Simulation summary

1. rhombohedral CdRb₄P₂ (0001) surface (R3̄m, #166): HSE06, as a correction to r2SCAN+rVV10 E_vac − E_VBM (HSE06) 2.62 eV, E_vac − E_CBM (HSE06, most stable face) 1.29 eV
2. tetragonal ZnCuAgSiTe₄ (1 0 2) surface (I4̄, #82): HSE06, as a correction to r2SCAN+rVV10 (remark: about 0.4 eV less on a face of like energy) E_vac − E_VBM (HSE06) 5.18 eV, E_vac − E_CBM (HSE06, most stable face) 4.04 eV
3. double perovskite CuSr₂TeO₆ (0 0 1) surface, against: InP: HSE06, as a correction to r2SCAN+rVV10 E_vac − E_VBM (HSE06) 4.59 eV, E_vac − E_C (HSE06) 1.47 eV
4. orthorhombic VPrO₃ (1 2 1) surface (Pnma, #62): HSE06, as a correction to r2SCAN+rVV10 (remark: 4f levels left out) E_vac − E_VBM (HSE06) 4.97 eV, E_vac − E_CBM (HSE06, most stable face) 2.31 eV
5. Sc11Nb3O24 (P1), (12-1) surface: HSE06, as a correction to r2SCAN+rVV10 (remark: a learned potential puts a cut that couldn't be used 0.21 J/m² lower) E_vac − E_VBM (HSE06) 7.74 eV, E_vac − E_C (HSE06) 2.94 eV
6. CuMgInTe3 (Cm), (010) surface: HSE06, as a correction to r2SCAN+rVV10 E_vac − E_VBM (HSE06) 5.32 eV, E_vac − E_C (HSE06) 3.90 eV
7. rhombohedral ScCl₃ (0001) surface (R3̄, #148): HSE06, as a correction to r2SCAN+rVV10 E_vac − E_VBM (HSE06) 8.90 eV, E_vac − E_C (HSE06) 3.74 eV
8. wolframite WNiO₄ (0 1 0) surface: HSE06, as a correction to r2SCAN+rVV10 E_vac − E_VBM (HSE06) 7.46 eV, E_vac − E_CBM (HSE06, most stable face) 3.56 eV
9. BeTe (F-43m), (110) surface, atoms: as cut: HSE06, as a correction to r2SCAN+rVV10 E_vac − E_VBM (HSE06) 5.26 eV, E_vac − E_C (HSE06) 2.58 eV
10. CdSiP₂ chalcopyrite (1 1 0) surface: HSE06, as a correction to r2SCAN+rVV10 E_vac − E_VBM (HSE06) 5.81 eV, E_vac − E_C (HSE06) 3.83 eV
11. cubic WNiBa₂O₆ (1 1 1) surface (Fm3̄m, #225): HSE06, as a correction to r2SCAN+rVV10 (remark: about 1.4 eV more on a face of like energy) E_vac − E_VBM (HSE06) 5.53 eV, E_vac − E_CBM (HSE06, most stable face) 1.04 eV
12. monoclinic CdAg₂GeSe₃S (1 1 2̄) surface (Cm, #8): HSE06, as a correction to r2SCAN+rVV10 E_vac − E_VBM (HSE06) 5.83 eV, E_vac − E_C (HSE06) 4.71 eV